DFT (PBEsol) gives Li2PbGeSe4 [I-42m] a hole eff. mass (directional harmonic avg.) of 0.492 m_0, a Voigt–Reuss–Hill shear modulus of 17.03 GPa, a Hill Young's modulus E_H of 44.61 GPa, a stiffness matrix element C11 of 69.16 GPa and a stiffness matrix element C12 of 26.23 GPa.